Calculated properties

Crystal & Symmetry & System & measured & Functional & Result \\
\hline
MgO & Fm-3m & - & band gap 7.8 eV (magnesia) & PBE0 & calculated widest band gap in the vicinity of the Fermi level 6.937 eV; calculated ε(lowest unoccupied) − ε(highest occupied) 6.937 eV \\
zinc-blende gallium bismuthide & - & (110) surface plane, 9.0 Å film & - & GGA-PBEsol & VBM depth below vacuum 4.09 eV \\